{"formula": "CsRbVF2Br4", "sg": "I-4m2", "xc": "WC", "calculated band gap [eV]": 0.60}
{"formula": "GaBPAs", "sg": "R3m", "xc": "WC", "calculated band gap [eV]": 0.00}
{"formula": "YGe3", "sg": "Cmcm", "case": "at 4 GPa", "xc": "HSE06", "calculated band gap [eV]": 0.00}
{"formula": "Tl2YBiS4", "sg": "P2/m", "case": "on the lattice of K2YBiS4", "xc": "mBJ", "calculated band gap [eV]": 1.62}
{"formula": "ordered Hf0.6Ti0.4Se1.8Te0.2", "sg": "P3m1", "case": "-4.5% uniaxial strain along [11-20]", "xc": "HSE06+D3(BJ)", "calculated band gap [eV]": 0.00}
{"formula": "Cd2Zn5S4Se3", "sg": "R3m", "xc": "PBEsol", "calculated band gap [eV]": 0.74}
{"formula": "ZrIrCuAl", "sg": "P-43m", "xc": "HSE06", "calculated band gap [eV]": 0.00}
{"formula": "AgHg2AlSe2S2", "sg": "P1", "xc": "HSE06", "calculated band gap [eV]": 1.29}
{"formula": "Li3CuBr6", "sg": "R3", "xc": "PBEsol+U+D3(BJ)", "remark": "doubtful: the gap is so narrow that the bands may be crossed or inverted", "calculated band gap [eV]": 0.06}
{"formula": "KLaHfTiO6", "sg": "F-43m", "xc": "GW (G0W0@r2SCAN)", "calculated band gap [eV]": 4.03}
{"formula": "Ir5NiCu4", "sg": "P3m1", "xc": "HSE06", "calculated band gap [eV]": 0.00}
{"formula": "ordered SnSe1.5Te0.5", "sg": "P-6m2", "case": "on the lattice of Ti2Se3Te", "xc": "PBEsol", "calculated band gap [eV]": 0.00}
{"formula": "Ba2Bi2O5", "sg": "Ima2", "xc": "r2SCAN", "calculated band gap [eV]": 1.74}
{"formula": "β-Co", "case": "-3% uniaxial strain along [001]", "xc": "HSE06", "calculated band gap [eV]": 0.00, "observed": "unstrained Co (A1, Fm-3m): band gap = 0 eV (metallic, no gap)"}
{"formula": "CV2", "sg": "P-3m1", "xc": "v2-sregTM", "calculated band gap [eV]": 0.00, "observed": "VC0.5 (alloy, orthorhombic, Pbcn): band gap = 0 eV (a metal, no gap)"}
{"formula": "La4Zn4Al3In", "sg": "Pm", "case": "-2.25% uniaxial strain along [100]", "xc": "r2SCAN", "calculated band gap [eV]": 0.00}